Simulation summary

[MACE-MPA-0 (machine-learned potential)] Ir3Zn7 (space group C2/m, No. 12) (remark: without LO-TO splitting): highest zone-center phonon = 214 cm-1
[MACE-MPA-0 (machine-learned potential)] TaRuNiCu (space group Pmmm, No. 47), Sc_Ta, 1/8 substitution: substitution energy = -0.49 eV